With r2SCAN meta-GGA, we obtain for Li2HfN2 [P-3m1, #164] a D_calc of 7.41 g/cc, an E_hull (compound itself excluded from the hull) of -111 meV/atom and an energy of cohesion of 5.18 eV/atom.